First-principles data

crystal & case & method & remark & result \\
\hline
amorphous InGaZnO$_4$ film surface with an areal OH density of 6.9/nm² & reaction HfCl4 → HfCl3* + Cl*, 1.16 nm² cell & r2SCAN+rVV10 & an unconfirmed saddle; one patch of a glass that a learned potential made; other bonds change too; the slab has a lower form & Hf-O distance at the transition state (a bond that the reaction forms) 2.09 Å; Cl-Ga distance at the transition state (a bond that the reaction forms) 2.44 Å; Hf-Cl distance at the transition state (a bond that the reaction breaks) 3.10 Å; lower bound on the transition state's imaginary frequency 14 cm-1 \\
amorphous Ta$_2$O$_5$ film surface with an areal OH density of 4.7/nm² & reaction Hf(NEtMe)4 → Hf(NEtMe)3* + NEtMe* (Hf(NEtMe)4 = tetrakis(ethylmethylamido)hafnium), 1.27 nm² cell & r2SCAN+rVV10 & one patch of a glass that a learned potential made; other bonds change too; the slab has a lower form & Hf-O distance at the transition state (a bond that the reaction forms) 2.04 Å; N-Ta distance at the transition state (a bond that the reaction forms) 2.07 Å; Hf-N distance at the transition state (a bond that the reaction breaks) 2.94 Å; lower bound on the transition state's imaginary frequency 52 cm-1 \\
clean C54-TiSi$_2$(001) & reaction Hf(OiPr)4 → Hf(OiPr)3* + OiPr* (with further changes of bonds; Hf(OiPr)4 = tetraisopropoxohafnium), 1.57 nm² cell & r2SCAN+rVV10 & other bonds change too; the slab has a lower form & Hf-O distance at the transition state (a bond that the reaction breaks) 2.87 Å; lower bound on the transition state's imaginary frequency 53 cm-1 \\
m-ZrO$_2$(-111) hydroxylated with 4.5 bridging OH nm⁻² & reaction HfCp2Me2 → Hf(C5H5)2Me* + Me* (HfCp2Me2 = bis(cyclopentadienyl)dimethylhafnium), 1.33 nm² cell & r2SCAN+rVV10 & - & Hf-O distance at the transition state (a bond that the reaction forms) 2.21 Å; C-Zr distance at the transition state (a bond that the reaction forms) 2.43 Å; Hf-C distance at the transition state (a bond that the reaction breaks) 2.73 Å; lower bound on the transition state's imaginary frequency 205 cm-1 \\
low-cristobalite SiO$_2$(101) with 4.9 single silanol groups per square nanometre & reaction O-HfCl3* + OH → O-HfCl2(OH)* + Cl (ligand's substitution by a radical; following O-H* + HfCl4 → O-HfCl3* + HCl; the grafted Hf is bonded to one O and one OH of the surface), 1.63 nm² cell & r2SCAN+rVV10 & the saddle may be that of another motion & Hf-O distance at the transition state (a bond that the reaction forms) 1.96 Å; Hf-Cl distance at the transition state (a bond that the reaction breaks) 4.43 Å; lower bound on the transition state's imaginary frequency 26 cm-1 \\
amorphous HfO$_2$ film surface with an areal OH density of 6.7/nm² & reaction HfCpCl3 → Hf(C5H5)Cl2* + Cl* (HfCpCl3 = trichloro(cyclopentadienyl)hafnium), 1.19 nm² cell & r2SCAN+rVV10 & one patch of a glass that a learned potential made & Hf-O distance at the transition state (a bond that the reaction forms) 2.07 Å; Cl-Hf distance at the transition state (a bond that the reaction forms) 2.87 Å; Hf-Cl distance at the transition state (a bond that the reaction breaks) 3.63 Å; lower bound on the transition state's imaginary frequency 68 cm-1 \\
(0001) surface of β-Si$_3$N$_4$ terminated by NH$_2$ (6.0 nm⁻²) and NH (6.0 nm⁻²) & etch step (*N)2(*NH)HfF + H2O(g) → (*N)2HfF(OH)···*NH2 (H2O adding across the Hf-N back bond (to *NH); Hf in place of the reacting Si atom; the site also has a dative bond to *NH), 1.50 nm² cell & r2SCAN+rVV10 & - & Hf-O distance at the transition state (a bond that the reaction forms) 2.23 Å; N-H distance at the transition state (a bond that the reaction forms) 1.44 Å; O-H distance at the transition state (a bond that the reaction breaks) 1.10 Å; lower bound on the transition state's imaginary frequency 439 cm-1 \\
amorphous WO3 with 4.1 OH per nm² (a model of tungsten's native oxide) & reaction Hf(MeCp)2Me(OMe) → Hf(MeCp)2(OMe)* + Me* (Hf(MeCp)2Me(OMe) = methoxo(methyl)bis(methylcyclopentadienyl)hafnium), 1.46 nm² cell & r2SCAN+rVV10 & one patch of a glass that a learned potential made & Hf-O distance at the transition state (a bond that the reaction forms) 2.29 Å; C-W distance at the transition state (a bond that the reaction forms) 2.83 Å; Hf-C distance at the transition state (a bond that the reaction breaks) 2.43 Å; lower bound on the transition state's imaginary frequency 71 cm-1 \\
bare (111) face of copper & reaction Hf(OiPr)4 → Hf(OiPr)3* + OiPr* (Hf(OiPr)4 = tetraisopropoxohafnium), 1.48 nm² cell & r2SCAN+rVV10 & - & Hf-O distance at the transition state (a bond that the reaction breaks) 2.96 Å; lower bound on the transition state's imaginary frequency 36 cm-1 \\
amorphous Al$_2$O$_3$ film surface with an areal OH density of 7.2/nm² & reaction Hf(MeCp)2Me2 → Hf(MeCp)2Me* + Me* (Hf(MeCp)2Me2 = dimethylbis(methylcyclopentadienyl)hafnium), 2.22 nm² cell & r2SCAN+rVV10 & one patch of a glass that a learned potential made; the slab has a lower form & Hf-O distance at the transition state (a bond that the reaction forms) 2.27 Å; C-Al distance at the transition state (a bond that the reaction forms) 2.36 Å; Hf-C distance at the transition state (a bond that the reaction breaks) 2.64 Å; lower bound on the transition state's imaginary frequency 313 cm-1 \\